First-principles data

KInO2 (space group P63/mmc) (+2% biaxial strain in the (11-20) plane) was studied in hybrid DFT (HSE06) (remark: without LO-TO splitting), where its highest Γ-point phonon frequency equals 512 1/cm.

Within vdW-DF3-opt1, Ta3Al2Si4 (space group C2) is found to have a density of states N(E) averaged over approximately EF ± 0.2 eV of 0.201 states/eV per atom.

TaTiNb4Si4 (space group P4/m) (-0.5% biaxial strain in the (001) plane) was studied in SevenNet-0 (machine-learned potential), where its cell volume per atom equals 15.9 Å3/atom.

RuW2AlN4 (space group P3m1) was studied in DFT (r2SCAN), where its computed Eg equals 0.00 eV.

MnGe4SSe4 (space group R3m) was studied in PET-OMat-S (machine-learned potential) (remark: not the ground state; without LO-TO splitting), where its highest Γ-point phonon frequency equals 227 1/cm.

Lu3GaSiGe3O14 (space group C2/m) was studied in PBEsol0 (remark: doubtful: it includes the strain energy of another functional's geometry), where its Lu4SiGe3O14–Ga4SiGe3O14 mixing energy (R-3m endmembers as reference) equals -14.04 meV/atom.

Within DFT (LDA), InGaAl2N4 (space group P-42m) (+0.8% biaxial strain parallel to (110)) is found to have a computed minimum direct energy gap of 1.986 eV.

Within MACE-MPA-0 (machine-learned potential), YTaN2O (space group Fmm2) (remark: without LO-TO splitting) is found to have a highest Γ-point phonon frequency of 931 1/cm.

YAgSSe (space group R-3m) was studied in DFT-PBEsol, where its lowest optical phonon frequency at Γ (imaginary shown as negative) equals 50.73 1/cm.

Within DFT-PBEsol, Sc6In2O (space group Fm-3m) (remark: without LO-TO splitting) is found to have a highest Γ-point phonon frequency of 425 1/cm.

Within MACE-MPA-0 (machine-learned potential), MoSi5Sn6 (space group P3m1) is found to have a formation enthalpy of 0.37 eV atom⁻¹.

V2AlC (space group R3m) was studied in BEEF-vdW, where its density of states N(E) averaged over approximately EF ± 0.2 eV equals 0.562 states/eV per atom, its mean Fermi speed equals 3.073 10⁵ m/s, its isotropically averaged Drude plasma energy equals 3.953 eV, its in-plane Drude plasma frequency equals 4.608 eV, its unscreened plasma frequency along c equals 2.098 eV and its direction-averaged resistivity scaling figure of merit (ρ0λ) equals 11.66 10⁻¹⁶ Ω m².